First-principles data

## gaseous Hf(NMe2)2(OH)2, name: bis(dimethylamido)dihydroxohafnium
ωB97X-D3(BJ) results
ZPE: 5.114 eV

## gaseous InBr2⁻, singlet, anion of: indium dibromide
ωB97X-D3(BJ) results
ZPE: 0.025 eV

## gaseous HfO2⁻, doublet, anion of: hafnium dioxide
ωB97X-D3(BJ) results
ZPE: 0.119 eV

## gaseous GaMeCl2, name: dichloro(methyl)gallium
ωB97X-D3(BJ) results
ZPE: 1.055 eV
minimum harmonic frequency ω_min: 27 1/cm
maximum harmonic vibrational wavenumber: 3181 1/cm

## gaseous CH2NMe2⁺, singlet, cation of: dimethylaminomethyl radical
ωB97X-D3(BJ) results
ZPE: 3.036 eV

## gaseous BCl3(NH3)⁺, doublet, cation of: amminetrichloroboron
ωB97X-D3(BJ) results
ZPE: 1.329 eV
minimum harmonic frequency ω_min: 179 1/cm
maximum harmonic vibrational wavenumber: 3521 1/cm

## gaseous BCl(NMe2)⁻, singlet, anion of: chloro(dimethylamido)boron
ωB97X-D3(BJ) results
ZPE: 2.326 eV

## gaseous Y(SH)3⁺, doublet, cation of: tris(sulfanyl)yttrium
ωB97X-D3(BJ) results
ZPE: 0.728 eV
minimum harmonic frequency ω_min: 73 1/cm
maximum harmonic vibrational wavenumber: 2731 1/cm